Computed values

DFT-HSE06 run on diamond cubic Si in Fd-3m, S on Si's site next to a vacancy of Si, charge +1, spin 1/2, about Cs symmetry, nucleus: Si with 3 Si at 2.36 to 2.48 Å, 3.66 Å from the atom with the most spin, mean of 2 alike (remark: the isotropic part lacks core polarization) finished: weakest principal silicon-29 hyperfine coupling = -34.6 MHz, ²⁹Si principal hyperfine coupling constant (intermediate in magnitude) = -36.3 MHz, ²⁹Si principal hyperfine coupling constant of largest magnitude = -42.6 MHz